Simulation summary

compound; symmetry; system; theory; remark; result
CsCl-type TaW; -; -; r²SCAN; -; "reflectance at 589 nm 47.54 %; refractive index at 193 nm 1.823"
Cr8InGa; P4/n; 2 + 2 superlattice; r²SCAN; -; "reflectance at 589 nm 62.12 %; refractive index at 589 nm 4.942; refractive index at 193 nm 1.577; extinction coefficient at 193 nm 2.048"
Ag3Sn; Imm2; -; v2-sregTM; -; "reflectance at 589 nm 76.44 %; refractive index at 589 nm 1.624; extinction coefficient at 589 nm 4.549; refractive index at 193 nm 0.917; extinction coefficient at 193 nm 1.539"
Mo-Rh-Ni compound Mo₂RhNi; No. 59; -; rSCAN; -; "reflectance at 589 nm 61.94 %; refractive index at 589 nm 4.314; extinction coefficient at 589 nm 4.136; refractive index at 193 nm 1.011; extinction coefficient at 193 nm 2.738"
Al₂As₂InN; No. 156; -; EV93; -; "reflectance at 589 nm 27.30 %; refractive index at 589 nm 3.153; extinction coefficient at 589 nm 0.316; refractive index at 193 nm 1.902; extinction coefficient at 193 nm 2.425"
Zr-Nb-Al compound ZrNbAl; No. 129; -; r²SCAN; -; "reflectance at 589 nm 48.56 %; refractive index at 589 nm 2.945; extinction coefficient at 589 nm 2.709; refractive index at 193 nm 1.509; extinction coefficient at 193 nm 1.892"
C₃N₆Sc₂; No. 12; -; HSE; -; "reflectance at 589 nm 16.32 %; refractive index at 589 nm 2.355; extinction coefficient at 589 nm 0.000; refractive index at 193 nm 2.222; extinction coefficient at 193 nm 1.558"
zirconium tantalum niobium nitride (ZrTaNbN); No. 99; 1/1 superlattice; AM05; -; "reflectance at 589 nm 58.03 %; refractive index at 589 nm 2.666; extinction coefficient at 589 nm 3.460; refractive index at 193 nm 1.576; extinction coefficient at 193 nm 2.329"
IrGe; Pnma; -; MVS; -; "reflectance at 589 nm 41.06 %; extinction coefficient at 589 nm 1.982; refractive index at 193 nm 2.555; extinction coefficient at 193 nm 2.247"
lanthanum yttrium aluminum oxide (LaYAl₂O₆); No. 123; 1/1 superlattice; DSH; -; "reflectance at 589 nm 10.44 %; refractive index at 589 nm 1.955; extinction coefficient at 589 nm 0.000"
Sr2MnZnO2Se2; P3m1; -; GGA-PBEsol; -; "reflectance at 589 nm 20.31 %; refractive index at 589 nm 2.637; extinction coefficient at 589 nm 0.094; refractive index at 193 nm 2.250; extinction coefficient at 193 nm 1.487"
SnWO4; I41md; -; GGA-PBEsol; doubtful: two programs disagree under PBEsol; "reflectance at 589 nm 33.35 %; extinction coefficient at 589 nm 1.374"
CdHgOTe; No. 81; 2/2 superlattice; GGA-PBEsol; -; "reflectance at 589 nm 34.07 %; refractive index at 589 nm 3.067; extinction coefficient at 589 nm 1.438; refractive index at 193 nm 1.531; extinction coefficient at 193 nm 1.913"
Ta-Nb-Pd compound TaNbPd; No. 127; 1/1 superlattice; WC; -; "reflectance at 589 nm 61.70 %; refractive index at 589 nm 3.180; refractive index at 193 nm 1.401; extinction coefficient at 193 nm 2.098"
Ta-Nb-Ga compound TaNbGa; No. 107; -; r²SCAN; -; "reflectance at 589 nm 52.08 %; refractive index at 589 nm 3.492; refractive index at 193 nm 2.035; extinction coefficient at 193 nm 2.532"
Nb-V-Pd compound Nb₅V₅Pd₂; No. 47; 1/1 superlattice; WC; -; "reflectance at 589 nm 62.99 %; refractive index at 589 nm 3.071; extinction coefficient at 589 nm 4.077; refractive index at 193 nm 0.824; extinction coefficient at 193 nm 2.496"